Computed values

monoclinic Rb$_{5}$H$_{3}$Cl$_{2}$ (C2/m), (100) face, 12.5 Å film
functional: DFT-r2SCAN
EA: 0.83 eV

triclinic copper(II) tantalate (P$\bar{1}$), (001) face, 5.9 Å film
functional: HSE12s
remark: not the ground state
EA: 1.73 eV

perovskite gadolinium indate, (100) face, 8.8 Å film
functional: DFT-HSE06
EA: 3.43 eV

orthorhombic BaSrCdAs$_{2}$ (Cmc2$_{1}$), (110) face, 8.7 Å film
functional: DFT-PBEsol
EA: 2.15 eV

KTlCl4 (I41/a), (001) surface, 3.8 Å film
functional: DFT-HSE06
EA: 4.11 eV

TiSn3S2Se6, Te substituting for S (next to 2 Sn and 1 Ti) in a sheet, 25% Te
functional: SCAN
remark: doubtful
EA: 5.72 eV

tetragonal MgZrN$_{2}$ (I4$_{1}$/amd), (101) face, 4.0 Å film
functional: DFT (LDA)
EA: 2.65 eV

rhombohedral AlBAs$_{2}$ (R3m), (11$\bar{2}$0) face, 3.7 Å film
functional: HISS
EA: 4.18 eV

InGa2Al2N5 (I4mm), (110) surface, 8.6 Å film
functional: HSE12
EA: 2.83 eV

cubic RuSeTe (P2$_{1}$3), (001) face, 6.2 Å film
functional: DFT-PBEsol
EA: 4.44 eV

tetragonal MgZnO$_{2}$ (P4/nmm), (100) face, 9.0 Å film
functional: DFT-HSE06
EA: 3.14 eV

orthorhombic sodium carbide (Immm), (010) face, 10.8 Å film
functional: DFT (LDA)
EA: 2.12 eV